DFT results

Task: estimate the GGA-PBE result for WMoC2 (Pmm2) (-0.8% uniaxial strain along [010]).
Answer: DOS near E_F (about ±0.2 eV) 0.187 states/eV per atom and Fermi-surface average of v_F 5.067 10⁵ m/s

Task: estimate the LDA+SOC result for B2 ruthenium aluminide (No. 221).
Answer: DOS near E_F (about ±0.2 eV) 0.763 states/eV per atom and Fermi-surface average of v_F 5.640 10⁵ m/s

Q: What does LDA give for hexagonal NbReS₄ (No. 187)?
A: The DOS near E_F (about ±0.2 eV) is 0.692 states/eV per atom and the largest local spin magnetic moment μ_spin is 0.000 μB.

Q: What does GGA-PBEsol give for rhombohedral Ga₂NP (No. 160)?
A: The DOS near E_F (about ±0.2 eV) is 0.079 states/eV per atom.

Q: What does GGA-PBEsol give for rhombohedral Cr₂VWMn₄ (No. 166)?
A: The DOS near E_F (about ±0.2 eV) is 1.314 states/eV per atom.

Task: estimate the rSCAN result for monoclinic Bi₃Pb (No. 8).
Answer: DOS near E_F (about ±0.2 eV) 0.619 states/eV per atom

Q: What does GGA-PBEsol give for rhombohedral EuCd (No. 166) (keeping the CaCd lattice) (remark: doubtful)?
A: The DOS near E_F (about ±0.2 eV) is 1.800 states/eV per atom and the DOS spin polarization near E_F is 53.24 %.

Q: What does PW91 give for monoclinic PdNi₃GeSi₃ (No. 6) (-2.25% biaxial (100) strain at constant perpendicular cell length)?
A: The DOS near E_F (about ±0.2 eV) is 0.256 states/eV per atom.

Q: What does GGA-PBEsol give for D022 VAl3 (I4/mmm) (remark: doubtful)?
A: The DOS near E_F (about ±0.2 eV) is 0.204 states/eV per atom.

Q: What does r²SCAN give for cubic WTaFe₂ (No. 225)?
A: The DOS near E_F (about ±0.2 eV) is 0.796 states/eV per atom, the Fermi-surface average of v_F is 2.785 10⁵ m/s, the DOS spin polarization near E_F is 54.57 %, the G_VRH is 75.19 GPa, the Young's modulus (Voigt–Reuss–Hill average) is 203.3 GPa and the elastic modulus C11 is 311.1 GPa.

Task: estimate the rSCAN result for monoclinic NbMoCN (No. 5) ((001) in-plane biaxial strain of -1%).
Answer: DOS near E_F (about ±0.2 eV) 0.151 states/eV per atom, ΔE vs. the undeformed cell 4.967 meV/atom and average of the two in-plane principal stresses (tension taken as positive) -7.489 GPa

Q: What does r²SCAN give for orthorhombic Au₃Ag₃Sn₂ (No. 38) (remark: doubtful)?
A: The DOS near E_F (about ±0.2 eV) is 0.280 states/eV per atom.

Task: estimate the LDA result for HfZrN2 (P4/mmm).
Answer: DOS near E_F (about ±0.2 eV) 0.299 states/eV per atom and Fermi-surface average of v_F 10.34 10⁵ m/s

Q: What does vdW-DF-C09 give for cubic Au₃Cd (No. 221) (pressurized to 3 GPa)?
A: The DOS near E_F (about ±0.2 eV) is 0.294 states/eV per atom.

Q: What does LAK give for tetragonal MoFeAl (No. 107)?
A: The DOS near E_F (about ±0.2 eV) is 0.677 states/eV per atom and the Fermi-surface average of v_F is 3.060 10⁵ m/s.

Task: estimate the r2SCAN+rVV10 result for trigonal Si₅C₄Ge (No. 156).
Answer: DOS near E_F (about ±0.2 eV) 0.163 states/eV per atom